1. bare W(110), reaction [C5H14NSi]* + HfCp2Cl2 → Cl* + [C5H14NSi]Hf(C5H5)2Cl* (HfCp2Cl2 = dichlorobis(cyclopentadienyl)hafnium) at a full inhibitor layer of (dimethylamino)trimethylsilane (bound by SiMe3(NMe2) → SiC5H14N* + ½ H2; 2.0 per nm²), 1.48 nm² cell, gas at 10 Pa: transition-state theory on rev-vdW-DF2//r2SCAN+rVV10 (remark: not checked against measurements; the top may be a constrained point on the way into the layer; with estimated vibrations) base-10 logarithm of the unimolecular rate constant from the adsorbed state in s⁻¹ at 250 °C 0.0
2. a-SiO2 slab with 4.1 surface OH per nm², reaction O-[C3H9Si]* + Ta(NMe2)5 → O-Ta(NMe2)4* + [C3H9Si]NMe2 (Ta(NMe2)5 = pentakis(dimethylamido)tantalum) at a full inhibitor layer of (dimethylamino)trimethylsilane (bound by SiMe3(NMe2) + H* → SiC3H9* + C2H7N; 2.8 per nm²), 1.45 nm² slab cell, gas phase at 10 Pa: transition-state theory on HSE06-D3(BJ)//r2SCAN+rVV10 (remark: not checked against measurements; from a constrained structure, not a true saddle; one patch of a glass that a learned potential made; the slab has a lower form; with estimated vibrations) base-10 logarithm of the unimolecular rate constant from the adsorbed state in s⁻¹ at 250 °C -22.9